DFT results

r2SCAN meta-GGA predicts that orthorhombic Sc2SiSe in Cmcm has a colour CIELAB (L*) of 68, a colour CIELAB (a*) of 4, a colour CIELAB (b*) of 3 and a colour CIELAB (C*) of 5.
r²SCAN+U gives orthorhombic K5V3F14 in Cccm an energy above hull of 0.0 meV/atom and a density of 3.03 g/cm³.
r2SCAN meta-GGA predicts that monoclinic Y2NiPd in P21/m has a formation energy of -0.64 eV/atom.
r2SCAN meta-GGA predicts that Y6ScZn2 in C2/m has a resistivity times mean free path along worst axis of 39.6 ×10⁻¹⁶ Ω m² and a spin polarisation of current of 6 %.
r²SCAN+U+rVV10 gives monoclinic C2H8N2O7V2Zn2 in P21 a mean Bader charge (N) of -1.17 e, a mean Bader charge (H) of 0.24 e, a mean Bader charge (Zn) of 1.36 e, a mean Bader charge (V) of 2.28 e, a mean Bader charge (C) of 0.33 e and a mean Bader charge (O) of -1.08 e.
r²SCAN+rVV10 predicts that C4H6ClN3O5 in Pca21 has a mean electron effective mass of 7.40 m_e.
r2SCAN meta-GGA gives monoclinic Au3Zn2Sn2 in C2/m a states at the Fermi level per eV per atom of its element (Au 5d) of 0.073, a states at the Fermi level per eV per atom of its element (Zn 3d) of 0.006, a states at the Fermi level per eV per atom of its element (Sn 5s) of 0.060 and a states at the Fermi level per eV per atom of its element (Sn 5p) of 0.53.
r²SCAN shifted to the HSE06 gap gives orthorhombic Mg2PuN3 in Pnma a refractive index at long wavelengths of 2.68, an electronic permittivity of 7.17, a refractive index at 589 nm of 2.94, a birefringence at long wavelengths of 0.078, a birefringence at 589 nm of 0.117 and an onset of direct absorption at 1 per μm of 2.53 eV.
r²SCAN+rVV10 gives Y6WBi2 in P-62m a plasma frequency of 1.85 eV, a rms Fermi velocity of 2.76 ×10⁵ m/s, a resistivity times mean free path of 41.7 ×10⁻¹⁶ Ω m², a lowest plasma frequency of 1.82 eV, a highest plasma frequency of 1.91 eV and a resistivity times mean free path along best axis of 41.3 ×10⁻¹⁶ Ω m².
r²SCAN+U+rVV10 predicts that monoclinic TlHgMnCl5 in C2/c has a mean electron effective mass of 1.80 m_e.
r2SCAN meta-GGA gives tetragonal LaPdPt2 in P4/mmm a mean Bader basin volume (La) of 17.2 Å³, a mean Bader basin volume (Pd) of 17.1 Å³ and a mean Bader basin volume (Pt) of 20.1 Å³.
r²SCAN+U predicts that cubic Cs2PuBr6 in Fm-3m has a largest spin moment within a sphere of 4.03 μB.